Computed values

* oxygen interstitial in an platinum(111)/amorphous Al₂O₃/platinum(111) stack, 3.9 Å inside the electrode from interface 1, 9.9×10¹³ per cm²: HSE06 (remark: one site in one model; includes a wider rearrangement of the stack; another form of the defect shifts it differently; run without spin; only its sign was checked against measurements) shift of the electron barrier (positive if the effective work function rises) 0.15 eV
* AlHMe2 adsorbed on bare Co(0001), coverage 1.19 per nm², reacted: split into AlCH3 (on Co), H (on Co) and CH3 (on Co), 1 Al-H and 1 Al-C bonds opened: vdW-DF2 shortest bond from adsorbate Al to surface Co 2.45 Å